orthorhombic Pca2_1 ZrO2 with Y and Ge on 12.5% and 6.25% of the cation sites and compensating V_O on 3.12% of the O sites, at zero stress, single quasirandom Zr26Y4Ge2O62 supercell without domain walls, tensor axes: 1 long axis, 3 along P (P = 0 in fluorite)
functional: DFT (r2SCAN)
remark: not checked against measurements; the polar phase is strongly distorted; functionals disagree widely
piezoelectric constant e33: -0.58 C/m2